PBEsol gives Ru diffusion along the coincidence interface of Rh(111) with N-terminated TiN(111) (matched at 16:13 surface cells, rotated by 13.9°, TiN strained by -0.4% and -0.4%) (remark: the same calculation in r2SCAN missed its lab check; an idealized interface) a relative stability of substitutional Ru (energy above the lowest-energy Ru state there) of 0.00 eV and an energy of the Ru_Rh–V_Rh pair relative to the most stable Ru state there of 0.68 eV.